| crystal | space group | theory | volume [Å³/atom] |
|---|---|---|---|
| trigonal BeZnO₂ | P3m1 | GGA-PBE | 9.5 |